Computed values

Al(C2H5)2(acac) adsorbed on Al/Cu-terminated η2-CuAl(001) (axes b < c < a), acac: acetylacetonate | detailed balance with unit sticking on rev-vdW-DF2 (remark: this method missed its lab check on binding energies) | log10(k_d/s⁻¹) for desorption at 200 °C: -3.3 | log10(k_d/s⁻¹) for desorption at 300 °C: 0.9 | log10(k_d/s⁻¹) for desorption at 400 °C: 3.8
CoSi (cobalt monosilicide) [P2₁3, No. 198], unsupported 1.75-nm-thick nanosheet with (100) faces, made, 32 atomic layers, both faces Co/Si-terminated and cut 0.87 Å above the next Co/Si layer, with 5.2 N atoms/nm² adsorbed in an ordered layer on the top face | PBEsol on rescaled r2SCAN geometries (remark: this method missed its lab check on elements' work functions) | electron work function W, mean of the top and bottom sides: 4.86 eV
reaction Si2Cl6* → 2 SiCl3* on Si-terminated tetragonal MoSi2(112) precovered with 3.2 N(CH3)2 per nm², 1.24 nm² cell | r2SCAN+rVV10//rev-vdW-DF2 (remark: the same calculation in rev-vdW-DF2 missed its lab check on clean surfaces' barriers; the clean surface's value is doubtful; DFT didn't follow the whole path; further bonds break past the saddle) | difference in gas-referenced transition-state energy between the covered and clean surfaces (covered − clean): 1.28 eV
hydroxylated monoclinic ZrO2(-111), with 4.5 bridging OH per nm², N atom (in C7H11HfN; bonded to 2 C and Hf, and to Zr of the surface) of the adsorbed product of the step O-H* + O-Hf(C5H5)(NMe2)2* → (O)2Hf(C5H5)(NMe2)* + HNMe2 (earlier: HfCp(NMe2)3 binds at O-H and loses NMe2 as HNMe2), coverage 0.75 per nm² | PBEsol ΔSCF on r2SCAN+rVV10 geometries (remark: not checked against measurements; the product may have lower forms) | nitrogen 1s core-electron binding-energy shift relative to N bonded to 2 C and Hf in gaseous HfCp(NMe2)3, averaged over 3 such atoms: -0.04 eV
cyclo[CCH₂CH₂CHCHCH₂CH₂CH] on O-covered Ir(211), θ(O) = 3.7 nm⁻², 1.09 nm² cell | r2SCAN+rVV10//rev-vdW-DF2 (remark: the same calculation in rev-vdW-DF2 missed its lab check on clean surfaces) | E_f (vs. CH₄(g), H₂(g)): 7.00 eV | shift in adsorption energy vs. the clean surface (positive if weaker): 1.24 eV
amorphous In-Zn oxide (In:Zn = 5:1), O atom (bonded to 1 In and 3 Zn; 3.13 Å from the defect) at an O vacancy holding two H (charge +2; as one H on metal and a hydroxyl; the missing O was bonded to 2 In and 1 Zn; nearest metals Zn at 1.9 Å, In at 2.3 Å, In at 2.5 Å, Zn at 2.7 Å and In at 3.4 Å) | LAK on r2SCAN geometries (remark: such values missed their lab check; a learned potential made the glass) | ¹⁷O quadrupolar coupling constant C_Q: 0.39 MHz
(0001) surface of fluorinated α-Al₂O₃, 15.3 F atoms/nm², ligand transfer F* + SnCl4 → Cl* + SnFCl3, which hands Cl to a top Al atom (originally bonded to 3 O and 3 F), 1.37 nm² cell | ωB97M-V//r2SCAN+rVV10 (remark: not checked against measurements; a surface atom is also pulled from its site; the product has a lower form) | reaction energy ΔE = E(separated products) − E(separated reactants): 3.10 eV | desorption energy of the product molecule: 1.01 eV
the Ir2Si-terminated MnP-type IrSi(101) / 7.3 O atoms per nm² / Ir2Si-terminated MnP-type IrSi(101) junction, listed from the bottom up, close-packed rows parallel, the two leads aligned | r2SCAN (remark: this method missed its lab check; an idealized interface; a lower structure may exist) | work of separation along the weakest cleavage plane: 3.01 J m-2
diamond-cubic Ge [Fd-3m], Al on Ge's site next to N on Ge's site, at the measured lattice, charge 0, C3v symmetry, local vibrational mode: the 2nd highest of 4, 2-fold degenerate | r2SCAN | harmonic ¹⁴N → ¹⁵N isotope shift for the defect N atom: -9.9 cm⁻¹
bixbyite yttrium oxide, Y vacancy complexed with Si replacing Y, charge -1, spin 1/2, on the Y site with 6 O at a mean 2.28 Å and the Y site with 6 O at a mean 2.28 Å, about C1 symmetry, nucleus: O with 1 Si at 1.68 Å and 3 Y at 2.53 to 2.87 Å, 2.72 Å from the atom with the most spin | HSE06 (remark: this charge is never the stable one) | integrated p spin density inside the atomic PAW sphere: 0.047 electrons
Si-N bond breaking by H₃PO₄(aq) in SiCN modeled as a SiF₃-NHSi(CH₃)₃ cluster, 3 further explicit waters, etchant at 1 mol/L, associative path | LC-ωPBE-D3(BJ)/SMD//B3LYP-D4 (remark: this method missed its lab check; the change with temperature is unreliable; rough, as its top isn't a saddle; ωB97M-V's Si-N barriers are far below those from measured etch rates) | log₁₀(k_TST/s⁻¹) per bond (80 °C, [etchant] = 1 M): 2.6 | log₁₀(k_TST/s⁻¹) per bond (160 °C, [etchant] = 1 M): 4.7
amorphous In-Ga-O with In:Ga = 1:2, In atom (bonded to 6 O at 2.12 to 2.25 Å), defect-free, quenched sample 4 | LAK on r2SCAN geometries (remark: such values missed their lab check, which had only other elements; a learned potential made the glass) | ¹¹⁵In quadrupolar coupling constant C_Q: 107 MHz
amorphous Ta2O5 with 4.7 OH per nm², C atom (bonded to 2 C and N) of intact adsorbed aniline, coverage 0.79 per nm² | r2SCAN ΔSCF on r2SCAN+rVV10 geometries (remark: not checked against measurements; one small patch, and a learned potential made the glass; the surface is metastable, as it has a lower form) | shift in carbon 1s binding energy from that of carbon bonded to nitrogen and 2 carbon atoms in aniline vapour: -0.63 eV | initial-state part of the C 1s shift (relative to C bonded to N and 2 C in gaseous aniline): 0.54 eV | final-state (screening) part of the C 1s shift (relative to C bonded to N and 2 C in gaseous aniline): -1.17 eV
amorphous 3:2:1 indium-gallium-zinc oxide, O atom (bonded to 1 Ga and 2 Zn at 1.80 to 1.95 Å), defect-free, quenched sample 8 | LAK on r2SCAN geometries (remark: such values missed their lab check; a learned potential made the glass) | ¹⁷O quadrupolar coupling constant C_Q: 3.59 MHz
zircon (ZrSiO₄), N replacing O | G₀W₀@r2SCAN + r2SCAN relaxation energies (remark: the host's gap may be too narrow; not converged with the cell's size; not checked against measurements) | acceptor ionization energy (0/-): 2.82 eV
Mg3CdTe4 [P-43m], Si on Te's site, an ordered alloy | HSE06 | zero-phonon transition energy for hole capture by the q = -1 defect: 1.38 eV | structural relaxation energy after a defect of charge -1 captures a hole: 0.49 eV | mean phonon energy of the q → q + 1 hole-capture transition with q = -1: 25 meV | lower bound on the HR factor for hole capture at charge -1: 19.4 | classical nonradiative hole-trapping barrier (defect charge -1 before capture): 0.41 eV | emission peak energy for radiative hole capture in charge state -1: 0.89 eV
an adlayer of atomic N on Al-terminated Ni2Al3(10-11), 1.21 nm² cell | rev-vdW-DF2 (remark: not checked against measurements) | average formation energy per adsorbate at a coverage of 0.8 nm⁻², relative to gas-phase N₂: -2.11 eV | average formation energy per adsorbate at a coverage of 2.5 nm⁻², relative to gas-phase N₂: -2.05 eV | average formation energy per adsorbate at a coverage of 4.1 nm⁻², relative to gas-phase N₂: -1.96 eV | average formation energy per adsorbate at a coverage of 12.4 nm⁻², relative to gas-phase N₂: -1.39 eV
gas-phase dissociation YEt2(OH)⁺ (rearranged) → YEt(OH)⁺ (rearranged) + C2H5 | ωB97M-V//ωB97X-D3(BJ) (remark: not checked against measurements) | dissociation energy at 0 K: 0.97 eV
organosilicate glass (SiCOH) in porous form (methyl:Si = 2:3, cell formula Si₂₇C₁₈O₄₅H₅₄), reaction Si-O + CH3OH → Si-OCH3 + H-O of one molecule with one Si-O bond, at one 1.61 Å bond picked as typical, with the attacked Si bonded to 4 O, and the leaving O to 2 Si at an angle of 143° to the bond | transition-state theory on r2SCAN+rVV10 (remark: not checked against measurements; the glass is a bond-switching model; may be several orders of magnitude too high; the highest of 2 saddles; rough, as the saddle's unstable mode wasn't resolved; no tunnelling or back reaction) | log10(k/s⁻¹) at 25 °C, with the molecule already next to the bond: -18.1 | reaction rate per bond at 25 °C in equilibrium with a gas reservoir at 1 bar (log10 of the value in s⁻¹): -18.2
bare m-HfO₂(001) surface, surface Hf atom (bonded to 6 O, and to Cl of the adsorbate; 1.1 Å below the adsorbate-free surface's top heavy atom) beside intact adsorbed TiCl4, coverage 0.95 per nm² | HSE06 ΔSCF on r2SCAN+rVV10 geometries (remark: its lab check passed, but had no case like this; the surface is metastable, as it has a lower form; its calibration, in a metal, may not carry over; at best metastable, as a reacted form is lower; less sure for a transition metal in a compound) | Hf 4f7/2 BE (vs. E_vac of the adsorbate-free surface, one-point calibration to experiment): 22.56 eV
Ta-doped HfS₂ (P3̅m1), 11.1% Ta_Hf, 1.7×10²¹ cm⁻³, bulk layered crystal, periodic array of neutral dopants, at the undoped r2SCAN+rVV10 lattice, no spin-orbit coupling | LAK on r2SCAN+rVV10 geometries (remark: not checked against measurements) | Ta character at the bottom of the conduction band: 31 % | conduction band edge spin splitting (minority minus majority): 0.266 eV
W (tungsten) [Im3̄m, No. 229], Al_W-O_i pair, 108-site supercell, 4.78 Å apart, sharing 1 host neighbour, O beside 4 W | r2SCAN | V_rel(pair) − ΣV_rel(isolated defects): -0.6 Å^3 | largest displacement among the host lattice atoms: 0.34 Å | Al Bader charge: 1.70 e | nearest Al–W separation: 2.75 Å | off-centre shift of aluminum relative to its lattice site: 0.05 Å | O Bader charge: -1.29 e
rock-salt MgO with 1 Sc for Mg and 1 N for O in 16 formula units, lowest arrangement found, stress-free, space group I4mm, pseudocubic axes a ≤ b ≤ c | PBEsol on r2SCAN+rVV10 geometries (remark: not checked against measurements) | average BEC of Mg along a: 1.99 e | mean magnesium dynamical effective charge along the b axis: 1.99 e | ⟨Z*_cc⟩ of Mg: 1.98 e | average BEC of Sc along a: 3.16 e | mean scandium dynamical effective charge along the b axis: 3.16 e | ⟨Z*_cc⟩ of Sc: 3.70 e
4H-silicon carbide [P6₃mc, No. 186], Ti replacing Si complexed with Ge replacing Si, 4H polytype, charge 0, on the Si site with 4 C at 1.89 to 1.90 Å and the Si site with 4 C at 1.88 to 1.89 Å, atom: Ge with 4 C at 1.95 to 1.97 Å, part of the defect | PBEsol ΔSCF on r2SCAN geometries (remark: such values missed their lab check) | Ge 2p binding energy minus that of germanium substituting for silicon in charge state 0: 0.01 eV